Calculated properties

* AlN(0001) with 75% NH₂ and 25% NH₃ on the top-layer Al sites, B atom (bonded to 3 Cl, and to N of the surface) of intact adsorbed BCl3, surface coverage 1.00 nm⁻²: HSE06 ΔSCF on r2SCAN+rVV10 geometries (remark: its lab check passed, but had no case like this; the slab has an unscreened polarization field; the slab's own field lowers the top's lines by roughly 0.55 eV against the substrate's) BE(B 1s) relative to E_vac of the surface prior to adsorption (single-line experimental calibration) 196.45 eV
* O⁻ production by DEA to gas-phase MoO₂F with MoOF as the neutral fragment: B2GP-PLYP-D3(BJ)//ωB97X-D3(BJ) (remark: not checked against measurements) thermodynamic threshold (T = 0 K) 5.10 eV
* polar orthorhombic (Pca21) HfO₂ with La on 6.25% of the cation sites and compensating vacancies on 1.56% of the O sites, single-domain (001) epitaxial film at +1% in-plane biaxial strain, single Hf₃₀La₂O₆₃ SQS, 1 ∥ long axis, 3 ∥ polarization defined relative to the fluorite phase: r2SCAN+rVV10 (remark: not checked against measurements) d33,eff of a clamped film along the film normal -4.91 pm/V
* Si–H bond-breaking reaction of Si(GeH₃)(SiH₃)(OH)–H, a cluster model for SiGe, with OH⁻(aq), with 3 extra explicit water molecules and 1 M etchant, via an associative route: LC-ωPBE-D3(BJ)/SMD//B3LYP-D4 (remark: this method missed its lab check) largest free energy barrier at 25 °C measured from the reactants or any preceding minimum 54.8 kJ mol⁻¹, decadic logarithm of the Eyring–Polanyi rate per bond in s⁻¹ at 25 °C with etchant at 1 mol dm⁻³ 3.2
* Al₃Sc (#221), interstitial fluorine (Fᵢ): LAK + defect scattering theory (remark: not checked against measurements) dρ_0/dc (c → 0) 13.1 μΩ cm per at.%
* Zr substituting for Ni at the Σ9 (221)[1-10] symmetric tilt grain boundary in CsCl-type NiAl, one Zr per 0.25 nm² of grain boundary, 0 K tensile test along the boundary normal without Poisson contraction, 56-site bicrystal, smallest width 4.0 Å, boundary separation 14 Å, strain referenced to the pristine bicrystal length, tensile positive: DFT-PBEsol (remark: a lower structure of the boundary may exist; a rearranged structure's, as it has already given way in part) normal stress under 24% tensile strain 17.2 GPa, normal stress under 27% tensile strain 18.0 GPa
* amorphous In-Ga oxide (In:Ga = 1:1), O vacancy (charge +1; the missing O was bonded to 3 In; nearest metals In at 2.0 Å, In at 2.0 Å, In at 2.4 Å, Ga at 3.2 Å and In at 3.5 Å): DFT-r2SCAN (remark: not checked against measurements; a learned potential made the glass; this form is never the stable one in HSE06) standard deviation of the full EPR spectrum due to In, Ga and H hyperfine splittings 251.4 mT, overall ESR hyperfine broadening from In, Ga and H nuclei (standard deviation σ, single dominant nucleus excluded) 149.0 mT, spin-density participation ratio normalised to a cell of about 180 atoms 0.065
* (001)-(2×1) surface of Ge, clean away from the reaction site, reaction CH3* + H* → CH4(g) (recombinative desorption) at the two atoms of one dimer (Ge-CH3 and Ge-H), in-plane supercell area 2.56 nm²: r2SCAN+rVV10 (remark: this method missed its lab check on barriers) energy barrier 2.47 eV, reverse barrier from the adsorbed products 1.57 eV